First-principles data

hybrid DFT (HSE06) predicts that Fe_Si in 3C-silicon carbide [F-43m, No. 216] (net magnetization 3 μB (q = +1), 4 μB (q = 0)) (remark: such values missed their lab check) has a 0 K emission peak width (FWHM) for capture of a CBM electron by the +1 charge state of 0.36 eV.

HISS predicts that V_Al in rhombohedral lanthanum aluminate [R-3c, No. 167] (μ_tot(q = +1) = 2 μB, μ_tot(q = 0) = 1 μB, q = 0 in a metastable atomic configuration) (remark: the same atoms are lower as another defect; such values missed their lab check) has a 0 K emission peak width (FWHM) for capture of a CBM electron by the +1 charge state of 0.59 eV.

hybrid DFT (HSE06) predicts that V_O–W_Hf in monoclinic hafnium oxide (on O bonded to 3 Hf at 2.08 Å on average, magnetization 2 μB per cell at charge 0 and 3 μB per cell at charge -1, not the lowest-energy form at charge 0) (remark: the host also self-traps holes; such values missed their lab check) has an emission linewidth at 0 K for hole capture by the -1 charge state of 0.53 eV.

HISS predicts that Rh_Hf in ordered Hf0.5Zr0.5O2 [Pc, No. 7] (net magnetization 2 μB (q = +1), 1 μB (q = 0)) (remark: such values missed their lab check) has a 0 K emission peak width (FWHM) for capture of a CBM electron by the +1 charge state of 0.51 eV.

DD-r2SCAN gives Re_Ga in gallium phosphide (GaP) (net magnetization 0 μB (q = 0), 1 μB (q = -1)) (remark: such values missed their lab check) a 0 K emission peak width (FWHM) for capture of a CBM electron by the 0 charge state of 0.13 eV and an emission linewidth at 0 K for hole capture by the -1 charge state of 0.14 eV.

HISS predicts that Ge on Si's site next to Hf on Si's site in beta-Si3N4 [P63/m] (net spin 1 μB at charge -1 and 0 μB at charge -2, in a metastable form at charge -2) (remark: one charge is never the lowest (negative U); such values missed their lab check) has an emission linewidth at 0 K for hole capture by the -2 charge state of 0.79 eV.

hybrid DFT (HSE06) gives Cl_i–Bi_Si in silicon (Si) (net magnetization 1 μB (q = +1), 0 μB (q = 0)) (remark: it has rearranged away from the named sites; one charge is never the lowest (negative U); the pair isn't bound at some charges; such values missed their lab check) a 0 K emission peak width (FWHM) for capture of a CBM electron by the +1 charge state of 0.07 eV and an emission linewidth at 0 K for hole capture by the 0 charge state of 0.07 eV.

hybrid DFT (HSE06) gives Ag_Al in sapphire (alumina) (net magnetization 0 μB (q = +2), 1 μB (q = +1)) (remark: such values missed their lab check) a 0 K emission peak width (FWHM) for capture of a CBM electron by the +2 charge state of 0.71 eV.